[kinetic Monte Carlo on r2SCAN (hop ceiling: 10, lattice side: 15)] O adsorbed on monolayer Pd on Au(111) after exposure to 1000 L of O2 at 480 K: oxygen coverage = 0.25 ML
[kinetic Monte Carlo on PET-MAD (a learned potential)] O-covered Rh(111) prepared by dosing 30 L of O2 at 300 K: oxygen coverage = 0.68 ML